DFT (r2SCAN) run on Sn2TiO4 [P42/mbc], substitutional H impurity at the O site (HO) (next to 1 Sn and 2 Ti), 1 in every 16 substituted finished: c-axis lattice parameter = 5.929 Å, average bond length at the dopant site (3 nearest neighbors) = 2.158 Å, relative variation of the volume per atom = 0.246 %